compound & symmetry & functional & remark & alloy formation enthalpy from the I4/m parent compounds Sr₄PbSe₅ and Sr₄PbTe₅ [meV atom⁻¹] \\
\hline
Sr4PbTe3Se2 & Cm & optB88-vdW & doubtful: it includes the strain energy of another functional's geometry & 17.74 \\